| formula | symmetry | system | method | remark | result |
|---|---|---|---|---|---|
| KLiSi₂O₅ | P2₁ | - | r2SCAN meta-GGA | - | rms displacement at 298 K (Si, a) 0.086 Å; rms displacement at 298 K (Si, b) 0.075 Å; rms displacement at 298 K (Si, c) 0.081 Å; rms displacement at 298 K (O, a) 0.108 Å; rms displacement at 298 K (O, b) 0.103 Å; rms displacement at 298 K (O, c) 0.109 Å |
| Ga₅O₇(OH) | P6₃mc | - | r2SCAN meta-GGA | without LO-TO splitting | top optical phonon 3564 cm-1 |
| ZnIn₂Te₂S₂ | P1 | calculated at 600 K | r²SCAN+rVV10 | - | median free path (heat carriers) 50 nm; median speed (heat carriers) 1.9 km/s; median lifetime (heat carriers) 23 ps |
| Ba3GeS5 | I4/mcm | at 300 K | r²SCAN+rVV10 | - | cubic forces at classical thermal displacements percent of harmonic 20; four phonon percent of heat carrying phonons scattering 19; tunnelling percent of conductivity 28 |